DFT results

LAK on r2SCAN geometries gives a Zn atom (bonded to 4 O; 2.44 Å from the defect) at interstitial H (charge +1; as a hydroxyl; nearest metals Zn at 2.2 Å, Zn at 2.4 Å, In at 2.6 Å, Zn at 2.6 Å and Ga at 2.9 Å) in amorphous oxide with a metal composition of In:Ga:Zn = 1:3:2 (remark: such values missed their lab check; a learned potential made the glass) a quadrupole coupling C_Q of ⁶⁷Zn of 13.8 MHz.
r²SCAN predicts that a Zn atom (with a share of the trapped electrons; neighbours O at 1.97, 2.05 and 2.08 Å; nearest metal Ga at 2.48 Å; 2.02 Å from the defect) at an O vacancy (charge 0; the missing O was bonded to 2 Ga and 2 Zn; nearest metals Ga at 1.3 Å, Zn at 1.8 Å, Zn at 2.0 Å, Ga at 2.4 Å and Ga at 3.2 Å) in amorphous In-Ga-Zn oxide (In:Ga:Zn = 1:2:1) (remark: such values missed their lab check; a learned potential made the glass; includes a lasting rearrangement of the glass) has a quadrupole coupling C_Q of ⁶⁷Zn of -17.3 MHz and a field-gradient asymmetry η of 0.70.
LAK on r2SCAN geometries gives a Zn atom (bonded to 4 O; 3.73 Å from the defect) at an O vacancy (charge +2; the missing O was bonded to 1 Ga and 3 Zn; nearest metals Zn at 2.0 Å, Zn at 2.5 Å, Zn at 2.8 Å, Zn at 2.8 Å and Ga at 3.0 Å) in amorphous In-Ga-Zn oxide (In:Ga:Zn = 1:3:6) (remark: such values missed their lab check; a learned potential made the glass; includes a lasting rearrangement of the glass) a quadrupole coupling C_Q of ⁶⁷Zn of -21.0 MHz.
LAK on r2SCAN geometries predicts that a Zn atom (bonded to 4 O; 3.58 Å from the defect) at an O vacancy (charge +2; the missing O was bonded to 4 Zn; nearest metals Zn at 1.9 Å, Zn at 2.0 Å, Zn at 2.1 Å, Zn at 2.9 Å and Zn at 3.3 Å) in amorphous In-Zn-O with In:Zn = 1:5 (remark: such values missed their lab check; a learned potential made the glass) has a quadrupole coupling C_Q of ⁶⁷Zn of -19.1 MHz.
r²SCAN gives a Zn atom (bonded to 4 O; 3.74 Å from the defect) at an O vacancy (charge 0; the missing O was bonded to 1 Ga and 2 Zn; nearest metals Ga at 1.5 Å, Zn at 1.5 Å, Zn at 2.1 Å, Ga at 3.2 Å and Zn at 3.4 Å) in amorphous Ga-Zn-O with Ga:Zn = 1:2 (remark: such values missed their lab check; a learned potential made the glass) a quadrupole coupling C_Q of ⁶⁷Zn of 28.9 MHz and a field-gradient asymmetry η of 0.36.
HSE06 on r2SCAN geometries gives a Zn atom (bonded to 4 O at 1.88 to 2.06 Å) in amorphous Ga-Zn oxide (Ga:Zn = 1:1) (defect-free, quenched sample 8) (remark: such values missed their lab check; a learned potential made the glass; the sign means little, as η is near 1) a quadrupole coupling C_Q of ⁶⁷Zn of -29.3 MHz.
r²SCAN gives a Zn atom (bonded to 4 O and 1 H; to 4 O without the defect; 1.90 Å from the defect) at two interstitial H from a split H2 (charge 0; as one H on metal and a hydroxyl; the metals nearest to either H are Zn at 1.6 Å, Zn at 1.9 Å, Ga at 2.3 Å, Zn at 2.5 Å and In at 2.7 Å) in amorphous oxide with a metal composition of In:Ga:Zn = 3:1:2 (remark: such values missed their lab check; a learned potential made the glass; includes a lasting rearrangement of the glass) a quadrupole coupling C_Q of ⁶⁷Zn of -28.5 MHz and a field-gradient asymmetry η of 0.29.
r²SCAN predicts that a Zn atom (bonded to 4 O; 2.68 Å from the defect) at interstitial H (charge -1; as a hydroxyl; nearest metals Zn at 2.4 Å, Ga at 2.4 Å, Zn at 2.4 Å, Zn at 2.7 Å and Ga at 3.1 Å) in amorphous oxide with a metal composition of In:Ga:Zn = 2:1:3 (remark: such values missed their lab check; a learned potential made the glass; it may ionize in a larger cell; metals trap two of the electrons, and in HSE06 such forms are almost never as stable as charge +1) has a quadrupole coupling C_Q of ⁶⁷Zn of -12.9 MHz and a field-gradient asymmetry η of 0.43.
LAK on r2SCAN geometries predicts that a Zn atom (neighbours O at 1.92, 1.94 and 2.02 Å; H at 1.62 Å; nearest metal Zn at 2.61 Å; 1.62 Å from the defect) at interstitial H (charge -1; as H on metal; nearest metals Zn at 1.6 Å, Zn at 1.7 Å, In at 2.9 Å, In at 3.3 Å and Zn at 3.6 Å) in amorphous In-Zn-O with In:Zn = 2:1 (remark: such values missed their lab check; a learned potential made the glass; usually not the lowest form at this charge; includes a lasting rearrangement of the glass) has a quadrupole coupling C_Q of ⁶⁷Zn of 13.8 MHz and a field-gradient asymmetry η of 0.41.
HSE06 on r2SCAN geometries gives a Zn atom (bonded to 4 O; 3.14 Å from the defect) at interstitial H (charge -1; as a hydroxyl; nearest metals Zn at 2.6 Å, In at 2.7 Å, Ga at 2.8 Å, In at 2.9 Å and In at 2.9 Å) in amorphous oxide with a metal composition of In:Ga:Zn = 5:1:6 (remark: such values missed their lab check; a learned potential made the glass; it may ionize in a larger cell; metals trap two of the electrons, and in HSE06 such forms are almost never as stable as charge +1) a quadrupole coupling C_Q of ⁶⁷Zn of 11.0 MHz.
HSE06 on r2SCAN geometries predicts that a Zn atom (with a share of the trapped electrons; neighbours O at 2.03 and 2.06 Å; H at 1.72 Å; nearest metal Zn at 2.42 Å; 1.52 Å from the defect) at an O vacancy with one H 2.4 Å away (charge -1; as H on metal; the missing O was bonded to 1 In, 1 Ga and 2 Zn; the metals nearest to the vacant site are Zn at 1.5 Å, Zn at 1.6 Å, In at 2.0 Å, Ga at 3.0 Å and Ga at 3.6 Å) in amorphous oxide with a metal composition of In:Ga:Zn = 1:1:2 (remark: such values missed their lab check; a learned potential made the glass; it may ionize in a larger cell; metals trap two of the electrons, and in HSE06 such forms are almost never as stable as charge +1; includes a lasting rearrangement of the glass) has a quadrupole coupling C_Q of ⁶⁷Zn of -13.2 MHz and a field-gradient asymmetry η of 0.47.
LAK on r2SCAN geometries predicts that a Zn atom (bonded to 4 O; 3.94 Å from the defect) at an O vacancy holding one H (charge +1; as H on metal; the missing O was bonded to 1 Ga and 2 Zn; nearest metals Ga at 1.7 Å, Zn at 1.9 Å, Zn at 2.1 Å, Ga at 3.2 Å and Zn at 3.2 Å) in amorphous Ga-Zn-O with Ga:Zn = 1:5 (remark: such values missed their lab check; a learned potential made the glass) has a quadrupole coupling C_Q of ⁶⁷Zn of 27.3 MHz.